DFT results

Co9Cu5 (Amm2); GGA-PBEsol; lattice parameter along the a axis: 4.018 Å; b-axis lattice constant: 17.20 Å; c-axis lattice parameter: 4.336 Å; volumetric mass density: 9.401 g/cm³; mean nearest-neighbor separation: 2.437 Å; min. Cu–1NN distance: 2.443 Å
FePt5 (C2/m), +2% (100) biaxial strain; GGA-PBEsol; lattice parameter along the a axis: 11.71 Å; b-axis lattice constant: 2.790 Å; c-axis lattice parameter: 5.588 Å; volumetric mass density: 19.33 g/cm³; mean nearest-neighbor separation: 2.686 Å; min. Fe–1NN distance: 2.672 Å
Mn3Pt5 (P2/m), -1% biaxial strain in the (001) plane; GGA-PBEsol; lattice parameter along the a axis: 5.371 Å; b-axis lattice constant: 3.819 Å; c-axis lattice parameter: 5.481 Å; volumetric mass density: 16.84 g/cm³; mean nearest-neighbor separation: 2.651 Å; min. Mn–1NN distance: 2.625 Å
Ca4Zn2N2BiSb (I4/mmm); r2SCAN meta-GGA; lattice parameter along the a axis: 7.109 Å; c-axis lattice parameter: 8.096 Å; volumetric mass density: 5.275 g/cm³; mean nearest-neighbor separation: 2.460 Å
K4InBrCl4 (Cm), +1.2% (001) biaxial strain; r2SCAN meta-GGA; lattice parameter along the a axis: 14.41 Å; b-axis lattice constant: 6.451 Å; c-axis lattice parameter: 10.13 Å; volumetric mass density: 2.493 g/cm³; mean nearest-neighbor separation: 3.146 Å; min. In–1NN distance: 3.187 Å
Sr2CdGeN (P21/m), -2% (001) biaxial strain; r2SCAN meta-GGA; lattice parameter along the a axis: 7.439 Å; b-axis lattice constant: 3.761 Å; c-axis lattice parameter: 9.122 Å; volumetric mass density: 5.103 g/cm³; mean nearest-neighbor separation: 2.416 Å; min. Cd–1NN distance: 2.162 Å
KRhSe2 (R-3m), under uniaxial strain of -1% in the [0001] direction; HSE06 hybrid DFT; lattice parameter along the a axis: 3.836 Å; c-axis lattice parameter: 21.29 Å; volumetric mass density: 5.508 g/cm³; mean nearest-neighbor separation: 2.696 Å; min. Se–1NN distance: 2.518 Å; longest Se bond length in the first coordination shell: 2.518 Å
MgFePd6 (P4/mmm); GGA-PBEsol; lattice parameter along the a axis: 3.866 Å; c-axis lattice parameter: 7.709 Å; volumetric mass density: 10.36 g/cm³; mean nearest-neighbor separation: 2.696 Å; min. Pd–1NN distance: 2.683 Å; longest Pd bond length in the first coordination shell: 2.777 Å
V6CrRu (Cmmm); r2SCAN meta-GGA; lattice parameter along the a axis: 5.921 Å; b-axis lattice constant: 8.401 Å; c-axis lattice parameter: 4.158 Å; volumetric mass density: 7.366 g/cm³; mean nearest-neighbor separation: 2.539 Å; min. Ru–1NN distance: 2.569 Å
In3Se2S (P3m1), 3 GPa; r²SCAN+D3(BJ); lattice parameter along the a axis: 3.901 Å; c-axis lattice parameter: 23.89 Å; volumetric mass density: 5.638 g/cm³; mean nearest-neighbor separation: 2.575 Å
HfTiNi2Si2 (R3m), -0.5% (0001) biaxial strain; HSE06 hybrid DFT; lattice parameter along the a axis: 3.956 Å; c-axis lattice parameter: 19.60 Å; volumetric mass density: 7.498 g/cm³; mean nearest-neighbor separation: 2.385 Å; min. Ti–1NN distance: 2.368 Å; longest Ti bond length in the first coordination shell: 2.415 Å
HfFePd6 (P4/mmm), -1.6% biaxial strain in the (001) plane; GGA-PBEsol; lattice parameter along the a axis: 3.833 Å; c-axis lattice parameter: 7.920 Å; volumetric mass density: 12.45 g/cm³; mean nearest-neighbor separation: 2.711 Å; min. Hf–1NN distance: 2.711 Å; longest Hf bond length in the first coordination shell: 2.790 Å